DFT results

Na₂SiBrI₅ [I4mm] by MACE-MPA-0 (machine-learned potential) => formation energy -0.80 eV per atom
ZrTiO₂S₂ [Cmmm] by PBEsol => formation energy -2.15 eV per atom